gas-phase reaction Ru(dmbd)(CO)2 + C6H5OH → RuH(OC6H5)(dmbd)(CO)2, second reactant: a molecular model of a phenolic hydroxyl; surface modeled: an oxidised carbon mask, or a resist; dmbd: 2,3-dimethylbutadiene by ωB97X-D3(BJ) => H···O distance for the cleaved bond in the product 2.51 angstrom, residual H···O Mayer bond order in the product after cleavage of that bond 0.00, product Ru-H bond length (bond formed by the reaction) 1.57 angstrom, Mayer bond order between the newly bonded Ru and H atoms in the product 0.87, product Ru-O bond length (bond formed by the reaction) 2.07 angstrom, Mayer bond order between the newly bonded Ru and O atoms in the product 0.47